Mn3TeCl10 (space group Pnn2) by r2SCAN+rVV10 (remark: the magnetic order is undecided) → largest atomic magnetic moment 4.39 μ_B, volume magnetization μ$_{0M}$ 0.18 T, energy change from FM to the most stable non-FM ordering -43 meV per magnetic atom